Computed values

[rev-vdW-DF2] hydroxylated m-HfO2(-111) with 2.3 terminal and 2.3 bridging OH groups per nm², band of the symmetric Ru-C stretch of CH bonded to two C and Ru (one mode per cell) at the reacting site after the step O-H* + RuCp2 → O-Ru(C5H5)* + CpH, lateral cell size 1.3 nm² (remark: not checked against measurements; the product may have lower forms): out-of-plane IR intensity per cell = 2.0 km/mol